| Formula | Space group | System | Functional | Result |
|---|---|---|---|---|
| BeZnS2 | P-4m2 | +1.5% uniaxial strain along [001] | optB88-vdW | energy relative to the unstrained structure 0.987 meV/atom; applied uniaxial stress (σ > 0 for tension) 1.312 GPa |
| delafossite silver aluminate | R-3m, No. 166 | -0.5% biaxial strain parallel to (0001) | LAK | energy relative to the unstrained structure 0.825 meV/atom; avg. in-plane stress (+ = tension) -1.972 GPa |
| GaAlN2 | P4/mmm | -1% biaxial strain in the (100) plane | DFT-PBEsol | energy relative to the unstrained structure 3.746 meV/atom; avg. in-plane stress (+ = tension) -6.288 GPa |
| tetragonal potassium azide | - | -3% [100] uniaxial strain | DFT-PBEsol | energy relative to the unstrained structure 1.856 meV/atom; applied uniaxial stress (σ > 0 for tension) -1.228 GPa |